Calculations on TiW3Co8 (P-4m2) with GGA-PBEsol yield a formation energy from the elements of -0.1 eV per atom.
With DFT-LDA, we obtain for NaVN2 (Fd-3m) a formation energy from the elements of -0.7 eV per atom.